Q: What does PBEsol give for single-layer NbOI$_{2}$-type NbOClI in which Cl and I occupy alternate bridge sites and each short metal pair straddles a bridging Cl (in a form with the cell's two metals shifted opposite ways, on the polar form's lattice) (remark: not checked against measurements)?
A: The total energy with respect to the polar structure is 2.11 meV per 8-atom cell.

Q: What does r2SCAN give for single-layer NbOI$_{2}$-type TaOClI in which Cl and I occupy alternate bridge sites and each short metal pair straddles a bridging Cl (in a form with no polar shift, on the polar form's lattice) (remark: not checked against measurements; it has no polar well)?
A: The total energy with respect to the polar structure is 0.0 meV per 8-atom cell.

Task: estimate the r2SCAN+rVV10 result for monolayer TiOCl$_{2}$ (NbOI$_{2}$ type) (in a form with the cell's two metals shifted opposite ways, on the polar form's lattice) (remark: not checked against measurements).
Answer: total energy with respect to the polar structure -2.05 meV per 8-atom cell

Q: What does PBEsol give for 2D TaOFCl (NbOI$_{2}$ prototype), F top / Cl bottom (in a form with no polar shift, on the polar form's lattice) (remark: not checked against measurements; it has no polar well)?
A: The total energy with respect to the polar structure is 0.01 meV per 8-atom cell.

Task: estimate the r2SCAN+rVV10 result for 2D NbOClBr (NbOI$_{2}$ prototype), Cl top / Br bottom (in a form that is antipolar, with alternate rows of cells reversed, on the polar form's lattice) (remark: not checked against measurements).
Answer: total energy with respect to the polar structure 0.5 meV per 8-atom cell

Task: estimate the r2SCAN result for monolayer NbOF$_{2}$ (NbOI$_{2}$ type) (in a form that is antipolar, with alternate rows of cells reversed, on the polar form's lattice) (remark: not checked against measurements).
Answer: total energy with respect to the polar structure -8.2 meV per 8-atom cell

Q: What does r2SCAN+rVV10 give for an NbOI2-type monolayer of TiOI2 (in a form with no polar shift, on its own relaxed lattice) (remark: not checked against measurements)?
A: The total energy with respect to the polar structure is 80.58 meV per 8-atom cell.